First-principles data

We ran rev-vdW-DF2 on cyclo[C(CHCH3)CHCHCHCHCH]* → cyclo[C(CHCH2)CHCHCHCHCH]* + H* on Ru(0001) (remark: this method missed its lab check) and found that its activation energy (Ea) relative to the adsorbed reactant state is 0.65 eV.

When Cl transfer from adsorbed cyclo[CH(SiCl)CHCHCHCH] to the Si-terminated PtSi(011) surface (indexed with b < a < c) to form adsorbed cyclo[CH(Si)CHCHCHCH] is calculated with rev-vdW-DF2 (remark: this method missed its lab check; only an estimate, as no saddle converged), the activation energy (Ea) relative to the adsorbed reactant state is 0.46 eV.

When CHNH2(ads) → CNH2(ads) + H(ads) on TiN(100) with mixed N/Ti termination is calculated with r²SCAN+rVV10//rev-vdW-DF2 (remark: the same calculation in rev-vdW-DF2 missed its lab check), the activation energy (Ea) relative to the adsorbed reactant state is 1.35 eV.

When the reaction Ni(CH2CHCH2)(Cp)* → Ni(Cp)* + CH2CHCH2* on Ni(111) is calculated with RPBE//rev-vdW-DF2 (remark: the path may rise further; only an estimate, as no saddle converged; the reactant is unbound in this method, so this means little), the activation energy (Ea) relative to the adsorbed reactant state is 0.54 eV.

We ran rev-vdW-DF2 on the reaction Mo(N(CH3)2)2(NH2)* → Mo(N(CH3)2)2* + NH2* on Mo/N-terminated β-Mo2N(001) (remark: this method missed its lab check) and found that its activation energy (Ea) relative to the adsorbed reactant state is 0.70 eV.

When AlH2(N(CH3)3)* → AlH(N(CH3)3)* + H* on Cu(111) is calculated with RPBE//rev-vdW-DF2, the activation energy (Ea) relative to the adsorbed reactant state is 0.11 eV.

When the reaction SiI4* → SiI3* + I* on Si-terminated NiSi2(111) is calculated with optB88-vdW//rev-vdW-DF2 (remark: the same calculation in rev-vdW-DF2 missed its lab check; an adsorbate has partly split), the activation energy (Ea) relative to the adsorbed reactant state is 0.04 eV.

When the reaction Rh(C2H4)* → Rh* + C2H4* on Rh(111) is calculated with RPBE//rev-vdW-DF2, the activation energy (Ea) relative to the adsorbed reactant state is 0.83 eV.

We ran r²SCAN+rVV10//rev-vdW-DF2 on CH3C(a) → CH3(a) + C(a) on a tetragonal MoSi2(112) slab terminated by Si (remark: the same calculation in rev-vdW-DF2 missed its lab check) and found that its activation energy (Ea) relative to the adsorbed reactant state is 2.56 eV.

We ran rev-vdW-DF2 on the reaction Co(PF3)* → Co* + PF3* on Co/Si-terminated CoSi(100) precovered with 15.4 Si per nm² (1.17 nm² cell) (remark: this method missed its lab check on clean surfaces' barriers; the surface itself rearranges; the layer rearranges into a higher form than its reference, and a lower one may exist; the barrier may be too high, as the path starts above the reactants' lowest state) and found that its activation energy (Ea) relative to the adsorbed reactant state is 0.94 eV and its activation barrier for the back reaction starting from separately adsorbed products is 0.43 eV.

When the reaction CH3N(CH3)CH2CHN(CH3)CH3* → CH3N(CH3)CH2CN(CH3)CH3* + H* on Al/Ni-terminated NiAl(110) is calculated with rev-vdW-DF2 (remark: this method missed its lab check), the activation energy (Ea) relative to the adsorbed reactant state is 0.91 eV.

We ran rev-vdW-DF2 on the elementary step Rh(C2H4)* → Rh* + C2H4* on the Al/Rh-terminated RhAl(110) slab (remark: this method missed its lab check) and found that its activation energy (Ea) relative to the adsorbed reactant state is 0.63 eV.